First-principles data

TaRhNiLi (space group I-4m2) was studied in r²SCAN (remark: without LO-TO splitting), where its highest phonon wavenumber at q = 0 (without LO–TO splitting) equals 487 cm⁻¹.
tetragonal W4AlGe (space group I422) (fixed Ta4AlGe cell) was studied in PET-OMAD-S (machine-learned potential) (remark: without LO-TO splitting), where its highest phonon wavenumber at q = 0 (without LO–TO splitting) equals 415 cm⁻¹.
Within GGA-PBEsol, monoclinic SrCa3Ge2O8 (space group Pm) (remark: without LO-TO splitting) is found to have a highest phonon wavenumber at q = 0 (without LO–TO splitting) of 659 cm⁻¹.
Ir4Ga3Ge (space group P4/mmm) was studied in GGA-PBEsol (remark: without LO-TO splitting), where its highest phonon wavenumber at q = 0 (without LO–TO splitting) equals 239 cm⁻¹.
Ca2CoNiIn4 (space group Amm2) (on the lattice of Ca2NiAuIn4) was studied in GGA-PBEsol (remark: without LO-TO splitting), where its highest phonon wavenumber at q = 0 (without LO–TO splitting) equals 178 cm⁻¹.
Within SevenNet-0+D3(BJ) (machine-learned potential), tetragonal LaScNb2O8 (space group I-4) (remark: without LO-TO splitting) is found to have a highest phonon wavenumber at q = 0 (without LO–TO splitting) of 771 cm⁻¹.
monoclinic Na2YInO4 (space group P2/m) was studied in GGA-PBEsol (remark: without LO-TO splitting), where its highest phonon wavenumber at q = 0 (without LO–TO splitting) equals 508 cm⁻¹.
Within r²SCAN, MgGeSe2 (space group P-3m1) (remark: without LO-TO splitting) is found to have a highest phonon wavenumber at q = 0 (without LO–TO splitting) of 272 cm⁻¹.
Within AM05, cubic VPt2Al (space group Fm-3m) (remark: without LO-TO splitting) is found to have a highest phonon wavenumber at q = 0 (without LO–TO splitting) of 276 cm⁻¹.
cubic LiNbPtHg (space group F-43m) was studied in LC-ωPBE (remark: without LO-TO splitting), where its highest phonon wavenumber at q = 0 (without LO–TO splitting) equals 425 cm⁻¹.
Within r²SCAN, orthorhombic CsMgAgS2 (space group Cmme) (remark: without LO-TO splitting) is found to have a highest phonon wavenumber at q = 0 (without LO–TO splitting) of 388 cm⁻¹.
Within GGA-PBEsol, rhombohedral Mg2CdZn2Se5 (space group R3m) (fixed Mg2CdZn2S5 cell) (remark: without LO-TO splitting) is found to have a highest phonon wavenumber at q = 0 (without LO–TO splitting) of 386 cm⁻¹.
Within PET-MAD-S 1.6 (machine-learned potential), tetragonal Ti2HfNbC4 (space group P4mm) (remark: without LO-TO splitting) is found to have a highest phonon wavenumber at q = 0 (without LO–TO splitting) of 661 cm⁻¹.
trigonal As5AlN3P3 (space group P3m1) was studied in PET-OMat-S (machine-learned potential) (remark: without LO-TO splitting), where its highest phonon wavenumber at q = 0 (without LO–TO splitting) equals 650 cm⁻¹.
Within r²SCAN, monoclinic WAlO4 (space group C2/m) (remark: without LO-TO splitting) is found to have a highest phonon wavenumber at q = 0 (without LO–TO splitting) of 895 cm⁻¹.
Within HSE, C15 NbCr2 ((001) in-plane biaxial strain of +1.5%, no out-of-plane cell relaxation) (remark: without LO-TO splitting) is found to have a highest phonon wavenumber at q = 0 (without LO–TO splitting) of 392 cm⁻¹.
φ-AgIn2 (space group I4/mcm) was studied in GGA-PBEsol (remark: without LO-TO splitting), where its highest phonon wavenumber at q = 0 (without LO–TO splitting) equals 173 cm⁻¹.
rhombohedral BiAlO3 (space group R3c) was studied in r²SCAN (remark: without LO-TO splitting), where its highest phonon wavenumber at q = 0 (without LO–TO splitting) equals 743 cm⁻¹.
Pd2CuSn2 (space group P-3m1) (on the lattice of Pd2AgSn2) was studied in WC (remark: without LO-TO splitting), where its highest phonon wavenumber at q = 0 (without LO–TO splitting) equals 184 cm⁻¹.
Within rVV10, cubic RhCu (space group Pm-3m) (remark: without LO-TO splitting) is found to have a highest phonon wavenumber at q = 0 (without LO–TO splitting) of 224 cm⁻¹.
Within PET-OMat-S (machine-learned potential), tetragonal WPtNi2 (space group I-4m2) (remark: without LO-TO splitting) is found to have a highest phonon wavenumber at q = 0 (without LO–TO splitting) of 243 cm⁻¹.
Within SevenNet-0 (machine-learned potential), orthorhombic Mg3HgO4 (space group Pmmm) (remark: without LO-TO splitting) is found to have a highest phonon wavenumber at q = 0 (without LO–TO splitting) of 548 cm⁻¹.
Within GGA-PBEsol, cubic Sr2AlVO6 (space group Fm-3m) (remark: without LO-TO splitting) is found to have a highest phonon wavenumber at q = 0 (without LO–TO splitting) of 804 cm⁻¹.
cubic MnRu2As (space group Fm-3m) was studied in GGA-PBEsol (remark: without LO-TO splitting), where its highest phonon wavenumber at q = 0 (without LO–TO splitting) equals 254 cm⁻¹.
Within GGA-PBEsol, orthorhombic PtCu2Al4 (space group Cmmm) (remark: without LO-TO splitting) is found to have a highest phonon wavenumber at q = 0 (without LO–TO splitting) of 377 cm⁻¹.
Within MACE-MPA-0 (machine-learned potential), tetragonal VFe2Cu (space group I-4m2) (remark: without LO-TO splitting) is found to have a highest phonon wavenumber at q = 0 (without LO–TO splitting) of 223 cm⁻¹.
Within PET-MAD-S 1.6+D3(BJ) (machine-learned potential), Rb4ClBr3 (space group Pm-3m) (-2.4% uniaxial strain along [110]) (remark: without LO-TO splitting) is found to have a highest phonon wavenumber at q = 0 (without LO–TO splitting) of 110 cm⁻¹.
Within GGA-PBEsol, trigonal CsScGeBr6 (space group P312) (shear strain of +3% between the [11-20] and [0001] directions) (remark: without LO-TO splitting) is found to have a highest phonon wavenumber at q = 0 (without LO–TO splitting) of 254 cm⁻¹.
Within MACE-MPA-0 (machine-learned potential), rhombohedral nickel carbide (Ni3C) (space group R-3c) ((0001) in-plane biaxial strain of +2.4%, no out-of-plane cell relaxation) (remark: without LO-TO splitting) is found to have a highest phonon wavenumber at q = 0 (without LO–TO splitting) of 570 cm⁻¹.
Within GGA-PBEsol, monoclinic RbK2InCl4 (space group P2/m) (ε_biax = -1.5% in the (001) plane) (remark: without LO-TO splitting) is found to have a highest phonon wavenumber at q = 0 (without LO–TO splitting) of 151 cm⁻¹.
orthorhombic Sr2Y2AgAuSe6 (space group Amm2) was studied in r²SCAN (remark: without LO-TO splitting), where its highest phonon wavenumber at q = 0 (without LO–TO splitting) equals 191 cm⁻¹.
Cd5OSe4 (space group I-4m2) was studied in r²SCAN (remark: without LO-TO splitting), where its highest phonon wavenumber at q = 0 (without LO–TO splitting) equals 348 cm⁻¹.